| crystal | symmetry | case | functional | density of states within about 0.4 eV of the Fermi energy [states/eV per atom] |
|---|---|---|---|---|
| Ru₅Al₆ | C2/m | neutral vacant Ru site (site 3 of 3), 33 atoms/cell | r2SCAN+D3(BJ)-ATM | 0.555 |